second transition state in the aqueous cleavage of the Si-C bond of SiF3-CH2Si(OH)3 (a cluster model of SiC or SiCO) by water, 3 further explicit waters, in pure water, associative path; at this point: Si-C breaks and 2 H transfers by ωB97M-V/SMD//B3LYP-D4 => Si-C Wiberg bond order (bond to the leaving group) 0.56, intrinsic atomic orbital charge on the central Si 1.94 e, intrinsic atomic orbital charge on the leaving C -1.15 e
amorphous In-Zn oxide (In:Zn = 2:1), O atom (bonded to 3 In and 1 Zn; 3.82 Å from the defect) at an O vacancy with one H 2.8 Å away (charge -1; as H on metal; the missing O was bonded to 3 In; the metals nearest to the vacant site are In at 1.4 Å, Zn at 2.0 Å, Zn at 2.4 Å, In at 2.5 Å and Zn at 3.2 Å) by r2SCAN (remark: such values missed their lab check; a learned potential made the glass; the structure isn't a minimum in HSE06; it may ionize in a larger cell; metals trap two of the electrons, and in HSE06 such forms are almost never as stable as charge +1) => quadrupole coupling C_Q of ¹⁷O 1.40 MHz, field-gradient asymmetry η 0.89
Si_C defect near the SiO2/4H-SiC interface, polar-face model 3, 3.0 Å into the 4H-SiC from interface 2, the C face, (000-1), of 4H-SiC against SiO2, at a site bonded to 4 Si by HSE06 (remark: one site in one model; one charge is only metastable; this method missed its lab check) => vertical level above valence band of 4H-SiC (charge +2 to +1) 0.19 eV, relaxation energy after the vertical transition (charge +2 to +1) 0.41 eV, mass-weighted displacement ΔQ between the charge states (+2/+1) 1.0 amu^½ Å
the third intermediate in the aqueous cleavage of the Si-O bond of SiF3-OAl(OH)3⁻ (a cluster model of a silicate of Al) by OH⁻, 3 further explicit waters, etchant at 1 mol/L, associative path; at this point: adduct by ωB97M-V/SMD//B3LYP-D4 (remark: continuum solvation is poor at so high a charge) => Si-O Wiberg bond order (bond to the leaving group) 0.52, intrinsic atomic orbital charge on the central Si 2.00 e, intrinsic atomic orbital charge on the leaving O -0.86 e
3C-silicon carbide, rhodium atom occupying a silicon lattice site (Rh(Si)), net spin 0 μB at charge +1 and 1 μB at charge 0 by DD-r2SCAN => mass-weighted displacement ΔQ between the charge states (+1/0) 0.73 amu^½ Å, largest displacement of an atom between the charge states (+1/0) 0.06 Å
a-InGaZnO (In:Ga:Zn = 2:1:1), Ga atom (bonded to 4 O; 3.70 Å from the defect) at interstitial H (charge -1; as H on metal; nearest metals In at 1.8 Å, In at 2.7 Å, Zn at 2.8 Å, Zn at 2.9 Å and Zn at 3.5 Å) by LAK on r2SCAN geometries (remark: such values missed their lab check; a learned potential made the glass; usually not the lowest form at this charge; the sign means little, as η is near 1) => quadrupole coupling C_Q of ⁷¹Ga -10.3 MHz
gas-phase ion-pair process e⁻ + AlCl2(OCH2CF3) → AlCl2⁺ + OCH2CF3⁻ + e⁻ by CCSD(T)//ωB97X-D3(BJ) (remark: not checked against measurements) => thermochemical threshold energy at 0 K 10.44 eV
Ni(CO)4(ads) → Ni(CO)3(ads) + CO(ads) on NiSi(111) (Ni/Si termination, Ni precoverage 7.8 nm⁻²), 1.16 nm² cell by r2SCAN+rVV10//rev-vdW-DF2 (remark: the same calculation in rev-vdW-DF2 missed its lab check on clean surfaces' barriers; the saddle is mainly another motion than the bond's breaking; the clean surface's value is doubtful) => energy of the transition state less that on the clean surface, both relative to the gas -1.87 eV
parallel-plate capacitor of wurtzite-type Al0.67Sc0.33N(0001) with both Mo(110) plates grounded, 8 cation planes thick, ordered alloy with zigzag chains of the rarer cation, bcc Mo strained to fit the film, abrupt single-domain model, with Ru in place of the metal of the electrode's first plane at its top interface by PBEsol on r2SCAN+rVV10 geometries (remark: not checked against measurements; an electrode reconstructed; such voltages were far off in lab checks, mostly with the wrong sign) => built-in voltage (top electron barrier minus bottom, at zero displacement field) 0.23 V
diffusion of the interstitial C along the coincidence interface of tetragonal MoSi2(110) with Ti(0001), matched at 4:9 surface cells, rotated by 0.1°, Ti strained by 2.8% and 2.5% by PBEsol (remark: the same calculation in r2SCAN missed its lab check; an idealized interface; the defect probably lies lower away from the interface) => migration barrier (along [-111]) 1.35 eV, migration barrier (in the plane, perpendicular to [-111]) 1.35 eV, migration barrier in the easiest direction minus the bulk's 0.95 eV, migration barrier in the easiest direction minus the bulk's, plus the segregation energy -4.15 eV
AlN(10-10), with one NH2 on each top Al and one H on each top N, Cl atom (in Cl3Si; bonded to Si; Cl-Si 2.21 Å) of the adsorbed product of the step N-H* + SiCl4 → N-SiCl3* + HCl, coverage 1.08 per nm² by PBEsol ΔSCF on r2SCAN+rVV10 geometries (remark: its lab check passed, but had no case like this; the product may have lower forms) => core-level Cl 2p3/2 binding energy (from the vacuum level of the adsorbate-free surface, calibrated to one measured line) 202.13 eV
surface reaction Al(CH3)Cl2* → Al(CH3)Cl* + Cl* over η2-CuAl(001) (Al/Cu termination, b < c < a setting) by rev-vdW-DF2 (remark: this method missed its lab check) => activation barrier from the adsorbed reactant 0.50 eV, energy of the transition state relative to the gas-phase reactant -1.56 eV
bulk fcc Cu without defects, pulled normal to (-1-15) at 0 K with the lateral lattice held and no shear, in its smallest cell, which allows no slip, tension positive by RPBE => normal stress (at 0% strain) -0.1 GPa, normal stress (at 3% strain) 4.2 GPa, normal stress (at 6% strain) 7.8 GPa, normal stress (at 9% strain) 10.8 GPa, normal stress (at 12% strain) 13.2 GPa, normal stress (at 15% strain) 15.1 GPa
CuAu-type InGaAs2, yttrium atom occupying a gallium lattice site (Y(Ga)), an ordered alloy, in its lowest form at each charge by r2SCAN (remark: not checked against measurements) => lowest principal value of the elastic dipole (positive if it expands the crystal) (charge 0) 6.9 eV, middle principal value of the elastic dipole (positive if it expands the crystal) (charge 0) 9.2 eV, highest principal value of the elastic dipole (positive if it expands the crystal) (charge 0) 9.2 eV
La2O3(0001) (hexagonal phase, clean surface), F atom (bonded to 3 La of the surface) of reacted F2 (split into 2 × F (on La)), coverage 0.83 per nm² by HSE06 ΔSCF on r2SCAN+rVV10 geometries (remark: not checked against measurements; other products may be lower; a little less sure, as it converged slowly) => core-level F 1s binding-energy shift (relative to F bonded to F in gaseous F2) -8.71 eV
rutile SnO2(110) fluorinated to a coverage of 9.3 F atoms/nm², reaction Sn(Me2amd)2* + 2 F* → Sn vacancy + SnF2(Me2amd)2(g) (Me2amd = N,N'-dimethylacetamidinate) at a top Sn atom (originally bonded to 5 O and 1 F), 1.29 nm² cell by HSE06-D3(BJ)//r2SCAN+rVV10 (remark: not checked against measurements; a state may be metastable; sensitive to the slab's thickness) => desorption energy of the etch product 4.53 eV
Ru diffusion along the Σ11 (113)[1-10] symmetric tilt grain boundary in fcc Ir by r2SCAN (remark: this method missed its lab check; not relaxed in its magnetic state) => activation energy in the easiest direction minus the bulk's -1.70 eV, activation energy in the easiest direction minus the bulk's, plus the segregation energy -1.70 eV
monoclinic hafnium oxide in P2_1/c, zirconium atom occupying a hafnium lattice site next to an indium atom occupying a hafnium lattice site (Zr(Hf)–In(Hf)), charge 0, spin 1/2, about C1 symmetry, nucleus: Hf with 7 O at 2.07 to 2.18 Å, 2.07 Å from the atom with the most spin by HSE06 (remark: the isotropic part lacks core polarization) => isotropic ¹⁷⁷Hf hyperfine coupling a -22.2 MHz, axial ¹⁷⁷Hf hyperfine coupling b (A∥ = a + 2b) 0.74 MHz
an O vacancy near the interface of amorphous La2O3 on amorphous HfO2, 0.5 Å into the amorphous HfO2 from interface 1, total charge 0, reaction: the O vacancy + H2 → 2 H on its cations by HSE06 (remark: one path at one site in one model; may include a change elsewhere in the stack; a lower spin state wasn't relaxed; not checked against measurements) => reverse barrier 3.52 eV
WN (tungsten mononitride) in Pm-3m, rhodium atom occupying a tungsten lattice site (Rh(W)) by r2SCAN => Bader charge of Rh 0.50 e, magnetic moment of Rh 0 μB, relaxation volume -0.9 Å³, shortest Rh-N distance 2.04 Å
MgAl2O4 spinel in Fd-3m, Ir on Mg's site, in the growth that favours it most, with chemical potentials relative to the elements of 0 eV for Ir and -4.82 eV for Mg by r2SCAN with HSE06 band edges (remark: not checked against measurements) => formation energy with Fermi level at valence band top (charge +2) -1.17 eV, formation energy with Fermi level at valence band top (charge +1) 1.03 eV, formation energy with Fermi level at valence band top (charge 0) 4.16 eV, formation energy with Fermi level at valence band top (charge -1) 9.82 eV, formation energy with Fermi level at valence band top (charge -2) 15.47 eV, formation energy with Fermi level in mid gap 4.16 eV
amorphous Zr2Al2O7, reaction Al-O + HCl → Al-Cl + H-O of one molecule with one Al-O bond, at one 1.83 Å bond picked for a low product, with the attacked Al bonded to 5 O, and the leaving O to 2 Al and 1 Zr at angles of 111° and 127° to the bond, in the product by r2SCAN+rVV10 (remark: a learned potential made the glass; other bonds change too; the molecule splits at another bond first; the attacked bond doesn't fully break) => distance from the attacked Al to the leaving O 1.95 Å, distance from the attacked Al to the molecule's Cl 2.55 Å, distance from the molecule's Cl to the transferred H 2.35 Å, distance from the leaving O to the transferred H 1.01 Å
a regular Si-O bond near the interface of amorphous Al2O3 on amorphous SiO2, 0.4 Å into the amorphous Al2O3 from interface 1, total charge 0, reaction: Si-O + H2O → Si-OH + H-O by RPBE + transition-state theory with a kT/h prefactor (remark: one path at one site in one model; not checked against measurements) => log10 of the zero-point-corrected forward rate per second (at 125 °C) -19.2, log10 of the zero-point-corrected forward rate per second (at 400 °C) -5.9, log10 of the zero-point-corrected reverse rate per second (at 125 °C) -13.7, log10 of the zero-point-corrected reverse rate per second (at 400 °C) -2.6
amorphous In-Zn oxide (In:Zn = 5:1), O atom (bonded to 3 In and 1 Zn; 3.63 Å from the defect) at an O vacancy (charge +2; the missing O was bonded to 3 In and 1 Zn; nearest metals In at 2.2 Å, In at 2.3 Å, Zn at 2.7 Å, In at 2.7 Å and In at 3.4 Å) by HSE06 on r2SCAN geometries (remark: such values missed their lab check; a learned potential made the glass; the sign means little, as η is near 1) => quadrupole coupling C_Q of ¹⁷O -1.16 MHz